First-principles data

| Compound | Symmetry | Case | Method | Remark | Result |
|---|---|---|---|---|---|
| amorphous Si3N4 with 4.3 F and 4.3 NH per nm² | - | MoF6 adsorbed, 1.16 nm² cell | transition-state theory on r2SCAN+rVV10 | not checked against measurements; one patch of a glass that a learned potential made; the slab has a lower form | molecular desorption activation energy from the local Arrhenius slope at 250 °C 0.52 eV; lg(A/s⁻¹) for desorption of the undissociated molecule, T = 250 °C 17.7; log10(k_des/s⁻¹) for molecular desorption at 150 °C 11.5; log10(k_des/s⁻¹) for molecular desorption at 250 °C 12.7 |
| molybdenum | Im-3m | freestanding 1.78-nm-thick (110)-oriented thin film, 8 monolayers, 300 K, transport along [1-1-1] | PBEsol on rescaled r2SCAN geometries | not checked against measurements | ballistic conductance per unit width G/W 31.6 G₀/nm; ballistic conductance per unit cross-sectional area 1.38 ×10¹⁵ S/m²; bulk-normalized ballistic conductance per area 1.07; CRTA conductivity divided by the bulk value at identical τ 0.901 |
| cubic BAs | F-43m | F on As's site, neutral, F relaxed off the site | PBEsol | from a small supercell, whose images affect the defect strongly | smallest eigenvalue of the on-site force-constant matrix of F 2.7 eV/Å²; on-site force constant of F along the intermediate principal axis 2.7 eV/Å²; on-site IFC of F (stiffest axis) 22.1 eV/Å² |
| wurtzite GaN | P63mc | Li on Ga's site next to interstitial H, net spin 1 μB at charge 0 and 0 μB at charge -1 | HISS + one-dimensional multiphonon theory with HSE06 coupling | from an extrapolated curve; near or past the s-wave limit, so it only shows fast capture; such values missed their lab check badly, and real capture can be far faster | direct MPE hole capture cross section at 300 K (initial charge -1) 8.3e-13 cm² |
| the reaction CH3NH* → CH3N* + H* on Ru(10-11) | - | - | optB88-vdW//rev-vdW-DF2 | the same calculation in rev-vdW-DF2 missed its lab check | forward barrier E_a,fwd, referenced to the adsorbed reactant 0.79 eV |
| low-density a-InGaZnO4 (ρ = 5.53 g/cm³) | - | In atom (bonded to 5 O; 2.64 Å from the defect) at interstitial H (charge -1; as a hydroxyl; nearest metals Zn at 2.4 Å, In at 2.5 Å, In at 2.5 Å, In at 2.6 Å and Ga at 2.9 Å) | LAK on r2SCAN geometries | such values missed their lab check, which had only other elements; a learned potential made the glass; it may ionize in a larger cell; metals trap two of the electrons, and in HSE06 such forms are almost never as stable as charge +1 | ¹¹⁵In quadrupolar coupling constant C_Q 338 MHz |
| aluminum nitride | - | Mg_Al–V_Al pair, global-minimum configuration found for each charge state | r²SCAN | the spin is unsure; not checked against measurements | lowest eigenvalue of the elastic dipole tensor in charge state 0 (positive for lattice expansion) 10.6 eV; P_2 (q = 0), elastic dipole tensor eigenvalue with P_1 ≤ P_2 ≤ P_3 (positive for expansion) 15.1 eV; largest principal value of the elastic dipole tensor in charge state 0 (positive for lattice expansion) 15.2 eV |
| germanium | - | C_Ge–P_Ge pair, at the measured lattice, charge -1, atom: P with 3 Ge at 2.36 to 2.37 Å, part of the defect | r2SCAN ΔSCF | such values missed their lab check, which had only other elements; one k-point can split like atoms by about 0.3 eV | P 2p core-level shift with respect to P_Ge in the +1 charge state -1.42 eV; initial-state term of ΔE_B(P 2p) (reference: P on the Ge site, defect charge +1) -1.52 eV; final-state contribution to the P 2p core-level shift relative to P on the Ge site in charge state +1 0.10 eV |
| polar Pca2₁ HfO2 with cation-site Al and anion-site F fractions of 3.12% and 1.56% respectively | - | σ = 0, one Hf31AlO63F SQS supercell, coherent polarization reversal with polar/spacer layer exchange | HSE06 on r2SCAN+rVV10 geometries | not checked against measurements; may be too low, as this method's own top may lie elsewhere | switching barrier E_b 38.3 meV per formula unit |
| amorphous InGaZnO_x (In/Ga/Zn molar ratio 10/1/1) | - | O atom (bonded to 3 In at 2.09 to 2.30 Å), pristine structure from quench run 4 | HSE06 on r2SCAN geometries | such values missed their lab check; a learned potential made the glass | ¹⁷O C_Q 5.31 MHz |
| the gas-phase dissociative ionization e⁻ + AlMe(CF3) → Al(CF3) + CH3⁺ + 2 e⁻ | - | - | B2GP-PLYP-D3(BJ)//ωB97X-D3(BJ) | not checked against measurements | E_th (thermochemical, 0 K) 11.59 eV |
| tungsten | Im-3m | freestanding [110]-oriented nanowire, 1.28 nm in diameter,, 36 atoms/cell | PBEsol on rescaled r2SCAN geometries | - | maximum atomic magnetic moment 0.05 μ_B; minimum atomic magnetic moment m_min (negative when opposite to the largest moment) -0.01 μ_B; signed sum of atomic magnetic moments in the 36-atom cell 0.34 μ_B |
| WZ GaN(0001) between B-terminated ZrB2(0001) plates with no voltage across them | - | 8 cation planes thick, AlB2-type ZrB2 strained to fit the film, abrupt single-domain model, at the interface that the polarization points toward | r2SCAN+rVV10 | not checked against measurements | interfacial separation (outermost film cations to first electrode plane) 2.20 angstrom; corrugation of the electrode plane nearest the film 0.03 angstrom; Bader charge summed over the near half of the electrode, per interface area -3.11 e/nm²; average net charge on the film's outermost nitrogen atoms from Bader analysis -1.59 e; largest outward offset of the film's N from its terminal cation layer -0.68 angstrom |
| the reaction SiO* → O* + Si* on Si-terminated TaSi2(10-12) | - | - | optB88-vdW//rev-vdW-DF2 | the same calculation in rev-vdW-DF2 missed its lab check | forward barrier E_a,fwd, referenced to the adsorbed reactant 0.38 eV; transition-state energy referenced to the vapour-phase reactant -2.20 eV |
| SiHCl2 adspecies on the Si termination of Mo5Si3(110) | - | - | RPBE//rev-vdW-DF2 | the same calculation in rev-vdW-DF2 missed its lab check | formation energy w.r.t. HCl(g) + SiH4(g) + H2(g) -2.23 eV |
| gas-phase reaction GeH3(OEt) → GeH4 + MeCHO | - | - | ωB97M-V//PBE0-D3(BJ) | not checked against measurements | Δ‡H at 298 K (one step) 265.6 kJ/mol; Gibbs free energy of activation at 298 K and 1 bar (one step) 266 kJ/mol; Gibbs free energy of activation at 500 K and 1 bar (one step) 266 kJ/mol; Gibbs free energy of activation at 700 K and 1 bar (one step) 266 kJ/mol |
| amorphous In-Ga-Zn oxide (In:Ga:Zn = 4:2:3) | - | O atom (bonded to 1 Ga and 3 Zn; 3.22 Å from the defect) at an O vacancy (charge 0; the missing O was bonded to 1 In, 1 Ga and 1 Zn; nearest metals Ga at 1.5 Å, Zn at 1.6 Å, In at 2.1 Å, In at 3.2 Å and In at 3.4 Å) | r²SCAN | such values missed their lab check; a learned potential made the glass; the sign means little, as η is near 1 | ¹⁷O C_Q 3.18 MHz; quadrupolar asymmetry parameter η_Q 0.99 |
| C40 NbSi2 | P6222 | r2SCAN structure | LAK | - | product of bulk resistivity and electron mean free path for current along a, with constant mean free path 20.0 ×10⁻¹⁶ Ω m²; (ρ₀λ)_c, constant mean free path 20.5 ×10⁻¹⁶ Ω m²; ρλ product (constant mean free path, from the direction-averaged conductivity) 20.2 ×10⁻¹⁶ Ω m² |
| ALD surface step SiH4* + Cl* → SiH3* + HCl* on the Ni-terminated δ-Ni2Si(100) slab (b < a < c convention) | - | - | rev-vdW-DF2 | not checked against measurements | reaction energy relative to isolated adsorbed species, without coadsorbate interactions 0.63 eV |
| adsorbed CH2CHNH2 on Al/Ni-terminated NiAl(110) | - | - | optB88-vdW//rev-vdW-DF2 | the same calculation in rev-vdW-DF2 missed its lab check | E_ads (negative if bound) -0.80 eV; formation energy w.r.t. CH4(g) + NH3(g) + H2(g) 1.96 eV |
| amorphous InZnO_x (In/Zn = 1/1) | - | O atom (bonded to 4 In; 2.73 Å from the defect) at interstitial H (charge -1; as H on metal; nearest metals Zn at 1.7 Å, In at 1.8 Å, In at 3.1 Å, Zn at 3.1 Å and In at 3.3 Å) | LAK on r2SCAN geometries | such values missed their lab check; a learned potential made the glass; usually not the lowest form at this charge; includes a lasting rearrangement of the glass | ¹⁷O C_Q -2.46 MHz |
| amorphous HfO2 between Pt(111) electrodes | - | O atom (bonded to 3 Hf at 2.09 to 2.19 Å and 1 Pt at 2.14 Å; 1.9 Å into the amorphous HfO2 from the electrode's outer plane) in a stack | r²SCAN | one small model of the interface; the stack has a lower, rebuilt form | Bader charge on O in the ground state -1.23 e; electron gain on the core-hole atom in bands within about 1 eV of the Fermi level -0.02 |
| magnesium oxide | - | Cu_i, +1 charge state, 1 × 10²⁰ defects per cm³, excluding phonon scattering by free carriers | PBEsol (partly with r2SCAN force constants) + T-matrix and Boltzmann transport | the same calculation in r2SCAN missed its lab check on dopants that give free carriers; the defect's scattering is probably a little low; rough, as an atom is too loosely held to be harmonic | average phonon-defect scattering rate at 2 THz due to force-constant changes only 1200 ns⁻¹; average phonon-defect scattering rate at 3 THz due to force-constant changes only 540 ns⁻¹; average phonon-defect scattering rate at 4 THz due to force-constant changes only 290 ns⁻¹; average phonon-defect scattering rate at 6 THz due to force-constant changes only 300 ns⁻¹; average phonon-defect scattering rate at 8 THz due to force-constant changes only 180 ns⁻¹; average phonon-defect scattering rate at 12 THz due to force-constant changes only 300 ns⁻¹ |
| monoclinic HfO2 | P21/c | Zr on Hf's site next to a vacancy of O, on the O site with 3 Hf neighbours at a mean 2.08 Å, net spin 0 μB at charge +2 and 1 μB at charge +1 | HSE06 | such barriers missed their lab check, and real ones can be far lower | electron capture barrier E_b (classical, CCD, initial charge state q = +2) 0.22 eV; Marcus barrier height for electron trapping at the defect with charge +2 0.17 eV |
| gallium arsenide | - | As_Ga–H_i pair, global-minimum configuration found for each charge state | r²SCAN | - | minimum eigenvalue of the elastic dipole tensor P(q = -1), electron chemical potential at the VBM (positive for a defect that expands the host) 6.2 eV; middle principal elastic dipole moment at charge -1, Fermi level at VBM (sign convention: positive expands the crystal) 6.2 eV; largest principal value of the elastic dipole tensor in charge state -1 with the Fermi level at the VBM (positive for lattice expansion) 7.4 eV |
| rock-salt AlN doped with 41.7 at.% Sc (cation basis) | - | fully relaxed, single Al28Sc20N48 SQS | r2SCAN+rVV10 | this method missed its lab check | energy relative to the wurtzite phase 81.0 meV per formula unit |
| aqueous conversion of [Ge(HPO4)(OH)4]²⁻ (trigonal bipyramidal, singlet, ligand bound by 1 phosphoryl O, protonated at phosphoryl O) to [Ge(PO4)(OH)3]²⁻ (trigonal bipyramidal, singlet, ligand bound by 2 phosphoryl O) | - | balanced by liquid water; ligand, in any protonation state: phosphate | ωB97M-V/SMD//B3LYP-D4 with no outer waters | not checked against measurements | ΔG⦵ at 25 °C 5.4 kJ/mol |
| MgGa2 | P63/mmc | structure optimized with r2SCAN | HSE06 | - | v_F (Fermi-surface average) 10.1 ×10⁵ m/s |
| amorphous InGaZnO_x (In/Ga/Zn molar ratio 3/2/1) | - | O atom (bonded to 1 In, 1 Ga and 1 Zn at 1.82 to 2.08 Å), pristine structure from quench run 1 | HSE06 on r2SCAN geometries | such values missed their lab check; a learned potential made the glass | ¹⁷O C_Q 5.95 MHz |
| substitutional As at a top-layer Si site of Ni/Si-terminated NiSi(010) | - | lattice parameters b < a < c | RPBE on rescaled rev-vdW-DF2 geometries | the same calculation in rev-vdW-DF2 missed its lab check on pure metals | substitution energy of As for Si (As referenced to gas-phase AsH3 minus 3/2 H2, Si to solid Si) -0.83 eV; energy of segregation from the corresponding site 5.0 Å deep to this site (negative if favorable) -1.20 eV |
| corundum (aluminum oxide) | - | Ru_Al, total spin moment of 3 μB in the +2 charge state and 2 μB in the +1 charge state | HSE06 | such energies were too low in their lab check | photon energy of vertical emission on electron capture at charge +2, if radiative 5.68 eV; vertical photoionization energy for electron emission from charge state +1 7.69 eV; vertical luminescence energy for valence-band hole capture, initial defect charge +1 0.42 eV; vertical excitation energy from the VBM to the defect level, initial charge state +2 2.43 eV |
| amorphous InGaZnO_x (In/Ga/Zn molar ratio 2/3/1) | - | Zn atom (neighbours O at 1.93, 2.02, 2.04, 2.05 and 2.28 Å; nearest metal Ga at 2.67 Å; 5.21 Å from the defect) at an O vacancy holding one H (charge 0; as H on metal; the missing O was bonded to 1 In, 1 Ga and 1 Zn; nearest metals In at 1.9 Å, Zn at 2.1 Å, Ga at 2.3 Å, In at 3.3 Å and In at 3.4 Å) | HSE06 on r2SCAN geometries | a learned potential made the glass; it may ionize in a larger cell; this form is never the stable one in HSE06 | s-projected atomic spin population (PAW sphere) 0.003 electrons; p-orbital spin population in the atom's PAW sphere 0.003 electrons; d-orbital spin population in the atom's PAW sphere 0.001 electrons |